{"formula": "Ti3Al2O", "sg": "P4132, #213", "xc": "r²SCAN", "reflectance dip wavelength [nm]": 390, "minimum reflectance of the dip [%]": 43}
{"formula": "MgZr5Ru4", "sg": "P4/mmm, #123", "xc": "r²SCAN", "ρλ along the worst axis [×10⁻¹⁶ Ω m²]": 70.6}